Crystal	System	Functional	Remark	Result
H-transfer step from adsorbed Ir(CH2CHCH2)2 to the Ir(111) surface, Ir(CH2CHCH2)2* → Ir(CH2CHCH2)(CH2CHCH)* + H*	-	harmonic transition-state theory on r²SCAN+rVV10//rev-vdW-DF2	the same calculation in rev-vdW-DF2 missed its lab check on barriers; the barrier may be far too high, as the path may not begin at the reactant's lowest pose	log₁₀ of the forward rate constant k_f (s⁻¹) at 200 °C 7.2; log₁₀ of the forward rate constant k_f (s⁻¹) at 300 °C 8.2; log₁₀ of the forward rate constant k_f (s⁻¹) at 400 °C 9.0; log10(k_rev/s⁻¹) at 300 °C, per site at unit coverages 3.2
amorphous InGaZnO4 of low density (5.53 g/cm³)	O atom (bonded to 2 In and 1 Ga; 3.75 Å from the defect) at an O vacancy (charge 0; the missing O was bonded to 2 In and 1 Ga; nearest metals In at 1.9 Å, In at 2.0 Å, Ga at 2.9 Å, Zn at 3.9 Å and Zn at 4.0 Å)	LAK on r²SCAN geometries	such values missed their lab check; a learned potential made the glass	¹⁷O quadrupole coupling constant (C_Q) 4.78 MHz
methylated amorphous SiO2 (a model of SiOCH), with 2.8 Si-CH3 and 1.4 OH per nm²	reaction O-H* + AlEt3 → O-AlEt2* + C2H6 (AlEt3 = triethylaluminium) at a full inhibitor layer of (dimethylamino)trimethylsilane (bound by SiMe3(NMe2) + H* → SiC3H9* + C2H7N; 0.7 per nm²), 1.45 nm² cell, gas at 10 Pa	transition-state theory on r²SCAN+rVV10	not checked against measurements; one patch of a glass that a learned potential made; the slab may have a lower form; with estimated vibrations	common logarithm of k_des in s⁻¹ for the volatile product at 250 °C 12.9; log10 of the probability of reaction per gas-surface collision at 250 °C -10.9
antiparallel bilayer PtS2 sliding from AbC AcB to AbC BaC stacking	under a vertical pressure of 2 GPa, sites lettered from the bottom, anions in capitals	optB86b-vdW	not checked against measurements; sensitive to the choice of valence shells	E_barrier for interlayer sliding 42.18 meV per unit cell; interlayer slip barrier per unit interface area 3.878 meV/Å²; interlayer shear strength 952 MPa